At the DD-r²SCAN level, interstitial O in wurtzite AlN in P63mc (net spin 0 μB at charge 0 and 1 μB at charge -1) (remark: one charge is never the lowest (negative U); one vibration describes it poorly; such values missed their lab check) shows a Huang Rhys factor (charge 0, from the geometry of charge -1) of 68, an effective phonon energy (charge 0, along the 0/-1 configuration coordinate) of 40 meV, an effective phonon energy (charge -1, along the 0/-1 configuration coordinate) of 54 meV and an emission width at 0 K (hole capture at charge -1) of 0.57 eV.

According to LAK on r²SCAN geometries, a Ga atom (bonded to 4 O and 1 H; to 5 O without the defect; 1.74 Å from the defect) at an O vacancy holding one H (charge +1; as H on metal; the missing O was bonded to 3 Ga; nearest metals Ga at 1.7 Å, Ga at 1.9 Å, Ga at 2.2 Å, In at 3.2 Å and Ga at 3.7 Å) in a-InGaO (In:Ga = 1:2) (remark: such values missed their lab check; a learned potential made the glass; includes a lasting rearrangement of the glass; the sign means little, as η is near 1) has a quadrupole coupling C_Q of ⁷¹Ga of 14.9 MHz.

At the PBEsol on HSE06 geometries level, the complex formed by a carbon substitutional on silicon and a germanium substitutional on silicon in β-trisilicon tetranitride (charge -1, spin 1/2, about C1 symmetry, nucleus: Si with 4 N at 1.72 to 1.74 Å, 2.49 Å from the atom with the most spin) shows a net spin on the atom (in its Voronoi cell) of 0.037 electrons.

At the RPBE//r²SCAN+rVV10 level, the reaction O-InMe2* → O-In(CH2)* + CH4 (hydrogen transfer between ligands; following O-H* + InMe3 → O-InMe2* + CH4; the grafted In is bonded to one O and one OH of the surface) on alpha-cristobalite SiO2 (101) surface, single silanol coverage 4.9 /nm² (surface supercell of 1.63 nm²) (remark: not checked against measurements; other bonds change too) shows a reaction energy (to the separated products) of -0.37 eV.

According to rev-vdW-DF2//r²SCAN+rVV10, atomic N adsorbed on amorphous Si2N2O with 1.7 NH2, 3.4 OH and 3.4 NH per nm² (surface concentration 0.85E14 cm-2) (remark: not checked against measurements; one small patch, and a learned potential made the glass; the surface is metastable, as it has a lower form; a bond of the surface opens) has an adsorption energy (negative if bound) of -3.01 eV and an adsorption energy (against half a free N2 molecule) of 2.14 eV.

According to RPBE on r²SCAN geometries, Ir migration by the vacancy mechanism in NbSi2 in P6222 (on Nb's site, paired with a vacancy of Nb) (remark: not checked against measurements) has a solute-vacancy binding energy (positive if they attract) of 0.41 eV.

At the binary-encounter-Bethe (BEB) theory on G0W0 levels//ωB97X-D3(BJ) level, gaseous MoHCl3 (name: trichlorohydridomolybdenum) (remark: not checked against measurements) shows a total electron-impact ionization cross section at 70 eV of 15.5 Å², a total electron-impact ionization cross section at 100 eV of 14.9 Å², a total electron-impact ionization cross section at 200 eV of 11.6 Å², a total electron-impact ionization cross section at 500 eV of 6.70 Å² and a total electron-impact ionization cross section at 1000 eV of 4.03 Å².

At the DD-r²SCAN level, C on B's site next to Mg on B's site in BN in F-43m (in its lowest form at each charge) (remark: not checked against measurements) shows a lowest principal value of the elastic dipole (positive if it expands the crystal) (charge 0) of 19.5 eV, a middle principal value of the elastic dipole (positive if it expands the crystal) (charge 0) of 20.8 eV and a highest principal value of the elastic dipole (positive if it expands the crystal) (charge 0) of 24.5 eV.

According to r²SCAN+rVV10, a free-standing (111) film of 5 cation layers cut from non-polar orthorhombic (Pbcn) Hf0.5Zr0.5O2 (indexed on a 4.9 × 5.7 × 5.2 Å cell, Hf and Zr in alternate planes, with 1 HF taken up on each face per 48 Å² cell) (remark: not checked against measurements; it may have no barrier to the lower form; sensitive to the arrangement of H; only metastable; the k-mesh can miss a band edge) has an electron affinity (from the bulk band edge, face with the higher vacuum level) of 2.87 eV and an electron affinity (from the bulk band edge, face with the lower vacuum level) of 2.78 eV.

According to PBEsol, the band of the Si-O stretch of OH bonded to Si (mixed with the bend of OH bonded to Si; motion of the slab's own bonds; the lower in wavenumber of 2 such; 3 modes per cell) at the reacting site before the step O-H* + MoO2Cl2 → O-MoO2Cl* + HCl on Si0.5Ge0.5(100) in which the dimer Si carries OH and the dimer Ge carries H, alternating sides along the row (simulation cell of 1.2 nm²) (remark: not checked against measurements; one random arrangement of the alloy) has an infrared intensity (per cell, field normal to the surface) of 220 km/mol.

At the PBEsol ΔSCF on r²SCAN+rVV10 geometries level, an N atom (bonded to 2 C and Hf) of intact adsorbed HfCp(NMe2)3 on fluorinated (001) surface of monoclinic HfO2 with a bridging F coverage of 7.6 nm⁻² (areal coverage of 0.95 per square nanometer) (remark: not checked against measurements; one of several forms of this termination; the surface is metastable, as it has a lower form) shows a core-level N 1s binding-energy shift (relative to N bonded to 2 C and Hf in gaseous HfCp(NMe2)3, a mean over 3 such atoms) of 0.50 eV.

According to PBEsol on HSE06 geometries, Sn on As's site in zinc-blende GaAs in F-43m (charge 0, spin 1/2, about C1 symmetry, nucleus: As with 4 Ga at 2.45 to 2.47 Å, 4.05 Å from the atom with the most spin) (remark: probably depends on the cell's size; sensitive to the k-mesh) has a quadrupole coupling eQVzz/h of ⁷⁵As of 12.4 MHz and a net spin on the atom (in its Voronoi cell) of 0.042 electrons.

According to PBEsol on r²SCAN geometries, one extra Sr atom in carbon-doped silicon oxide (SiCOH) with a 1:3 methyl-to-Si ratio (E_F = E_g/2 above the VBM) (remark: not checked against measurements; the glass is a bond-switching model) has a most stable charge state of 2 e.

According to r2SCAN, Mg at the Σ5 (310)[001] symmetric tilt grain boundary in bcc W (one solute atom per 0.79 nm²) (remark: not checked against measurements) has a free-surface segregation energy from a substitutional site in bulk W (negative if bound) (solute at its most stable site on either fracture surface) of -2.86 eV.

According to r²SCAN ΔSCF, Tc on Ti's site in rutile TiO2 in P42/mnm (charge +3, atom: O with 1 Tc at 1.80 Å and 2 Ti at 2.14 Å, 1.8 Å from the defect) (remark: such values missed their lab check) has a core-level O 1s binding-energy shift (relative to the perfect crystal) of 0.76 eV, an initial-state part of the O 1s shift (relative to the perfect crystal) of 1.22 eV and a final-state (screening) part of the O 1s shift (relative to the perfect crystal) of -0.46 eV.

According to r²SCAN+rVV10, antipolar orthorhombic Pbca Hf0.5Zr0.5O2 with a strontium cation fraction of 6.25% and a compensating oxygen-vacancy concentration of 3.12% of O sites (in-plane lattice fixed to the polar phase's (111) plane at 0% biaxial strain, most stable orientation of this phase, one Hf15Zr15Sr2O62 special quasirandom structure) (remark: not checked against measurements) has a shortest edge of the pseudocubic cell of 5.024 Å, a middle edge of the pseudocubic cell of 5.117 Å and a longest edge of the pseudocubic cell of 5.272 Å.